DFT results

At the DFT (PBEsol) level, PbVCSn [P3m1, no. 156] (remark: doubtful) shows a spin polarisation of the electronic states near the Fermi level of 52.48 %.